First-principles data

At the HSE06 hybrid DFT level, a defect pair of an Y atom occupying a Hf lattice site and the O vacancy (Y_Hf–V_O) in ferroelectric orthorhombic hafnium(IV) oxide (charge 0, spin 1/2, on the O site with 3 Hf at a mean 2.10 Å, about C1 symmetry, nucleus: O with 4 Hf at 2.09 to 2.33 Å, 2.2 Å from the atom with the most spin) (remark: the electron may be partly the host's own) shows an oxygen-17 hyperfine interaction tensor eigenvalue closest to zero of -11.3 MHz, a ¹⁷O HFC principal value Aii (second largest in magnitude) of -11.4 MHz, a principal component of A(¹⁷O) with the largest absolute value of -25.8 MHz and a core-polarisation term of the isotropic ¹⁷O HFCC of 3.22 MHz.
At the HSE06 hybrid DFT level, an Ag atom occupying a Sn lattice site (Ag_Sn) in rutile tin(IV) oxide (charge 0, spin 1/2, about C2h symmetry, nucleus: O with 2 Sn at 2.02 Å and 1 Ag at 2.17 Å, 2.17 Å from the atom with the most spin, mean of 2 alike) shows an oxygen-17 hyperfine interaction tensor eigenvalue closest to zero of -35.7 MHz, a ¹⁷O HFC principal value Aii (second largest in magnitude) of -36.8 MHz, a principal component of A(¹⁷O) with the largest absolute value of -152 MHz and a core-polarisation term of the isotropic ¹⁷O HFCC of 32.3 MHz.
At the HSE06 hybrid DFT level, a defect pair of a C atom occupying an O lattice site and an Y atom occupying a Zr lattice site (C_O–Y_Zr) in hafnium zirconate in Pc (polar orthorhombic phase, Hf and Zr in alternate (001) planes, charge 0, spin 1/2, on the O site with 2 Hf and 1 Zr at a mean 2.11 Å, about C1 symmetry, nucleus: O with 2 Zr at 2.03 to 2.11 Å and 1 Hf at 2.24 Å, 2.75 Å from the atom with the most spin) (remark: this charge is never the stable one) shows an oxygen-17 hyperfine interaction tensor eigenvalue closest to zero of -5.83 MHz, a ¹⁷O HFC principal value Aii (second largest in magnitude) of -5.98 MHz, a principal component of A(¹⁷O) with the largest absolute value of -16.1 MHz and a core-polarisation term of the isotropic ¹⁷O HFCC of 2.53 MHz.
According to HSE06 hybrid DFT, a defect pair of an Y atom occupying a Zr lattice site and H at an interstitial site (Y_Zr–H_i) in monoclinic zirconium(IV) oxide (charge -1, spin 1/2, about C1 symmetry, nucleus: O with 4 Zr at 2.15 to 2.26 Å, 3.87 Å from the atom with the most spin) (remark: this charge is never the stable one) has an oxygen-17 hyperfine interaction tensor eigenvalue closest to zero of 1.84 MHz, a ¹⁷O HFC principal value Aii (second largest in magnitude) of 2.08 MHz, a principal component of A(¹⁷O) with the largest absolute value of -6.50 MHz and a core-polarisation term of the isotropic ¹⁷O HFCC of 1.76 MHz.
At the HSE06 hybrid DFT level, a defect pair of a F atom occupying an O lattice site and a La atom occupying an Al lattice site (F_O–La_Al) in α-aluminum(III) oxide (charge 0, spin 1/2, about C1 symmetry, nucleus: O with 4 Al at 1.87 to 2.01 Å, 2.01 Å from the atom with the most spin) (remark: this charge is never the stable one) shows an oxygen-17 hyperfine interaction tensor eigenvalue closest to zero of -41.1 MHz, a ¹⁷O HFC principal value Aii (second largest in magnitude) of -41.3 MHz, a principal component of A(¹⁷O) with the largest absolute value of -54.5 MHz and a core-polarisation term of the isotropic ¹⁷O HFCC of 2.54 MHz.
According to HSE06 hybrid DFT, a defect pair of a Ge atom occupying a Si lattice site and a Hf atom occupying a Si lattice site (Ge_Si–Hf_Si) in alpha-quartz silicon(IV) oxide in P3221 (charge -1, spin 1/2, about C1 symmetry, nucleus: O with 1 Si at 1.59 Å and 1 Ge at 1.81 Å, 1.81 Å from the atom with the most spin) (remark: a lower, rearranged state exists) has an oxygen-17 hyperfine interaction tensor eigenvalue closest to zero of -44.9 MHz, a ¹⁷O HFC principal value Aii (second largest in magnitude) of -45.1 MHz, a principal component of A(¹⁷O) with the largest absolute value of -66.4 MHz and a core-polarisation term of the isotropic ¹⁷O HFCC of 4.69 MHz.
According to HSE06 hybrid DFT, a Co atom occupying a Hf lattice site (Co_Hf) in zircon-type hafnium(IV) silicate (charge -3, spin 1, about C2v symmetry, nucleus: O with 1 Si at 1.59 Å, 1 Hf at 2.11 Å and 1 Co at 2.27 Å, 2.27 Å from the atom with the most spin, mean of 2 alike) has an oxygen-17 hyperfine interaction tensor eigenvalue closest to zero of -9.74 MHz, a ¹⁷O HFC principal value Aii (second largest in magnitude) of -9.87 MHz, a principal component of A(¹⁷O) with the largest absolute value of -13.6 MHz and a core-polarisation term of the isotropic ¹⁷O HFCC of 0.23 MHz.
At the HSE06 hybrid DFT level, Li on Mg's site next to Na on Mg's site in MgO in Fm-3m (charge -1, spin 1/2, about Cs symmetry, nucleus: O with 4 Mg at 2.00 to 2.05 Å, 1 Li at 2.11 Å and 1 Na at 2.20 Å, 3.27 Å from the atom with the most spin) (remark: HSE06, which gave the structure, may spread the hole too far) shows an oxygen-17 hyperfine interaction tensor eigenvalue closest to zero of 3.01 MHz, a ¹⁷O HFC principal value Aii (second largest in magnitude) of 3.04 MHz, a principal component of A(¹⁷O) with the largest absolute value of -16.9 MHz and a core-polarisation term of the isotropic ¹⁷O HFCC of 5.47 MHz.
At the HSE06 hybrid DFT level, a defect pair of an Ag atom occupying a Zn lattice site and Li at an interstitial site (Ag_Zn–Li_i) in wurtzite zinc monoxide in P63mc (charge +1, spin 1/2, about Cs symmetry, nucleus: O with 1 Li at 1.83 Å, 3 Zn at 1.98 to 2.03 Å and 1 Ag at 2.38 Å, 2.38 Å from the atom with the most spin, mean of 2 alike) shows an oxygen-17 hyperfine interaction tensor eigenvalue closest to zero of -4.10 MHz, a ¹⁷O HFC principal value Aii (second largest in magnitude) of -4.24 MHz, a principal component of A(¹⁷O) with the largest absolute value of -44.6 MHz and a core-polarisation term of the isotropic ¹⁷O HFCC of 11.5 MHz.
According to HSE06 hybrid DFT, a Pt atom occupying a Ge lattice site (Pt_Ge) in argutite (germanium(IV) oxide) (charge +1, spin 1/2, about D2h symmetry, nucleus: O with 2 Ge at 1.88 to 1.93 Å and 1 Pt at 1.95 Å, 1.95 Å from the atom with the most spin, mean of 4 alike) has an oxygen-17 hyperfine interaction tensor eigenvalue closest to zero of 3.45 MHz, a ¹⁷O HFC principal value Aii (second largest in magnitude) of 4.18 MHz, a principal component of A(¹⁷O) with the largest absolute value of -24.1 MHz and a core-polarisation term of the isotropic ¹⁷O HFCC of 7.21 MHz.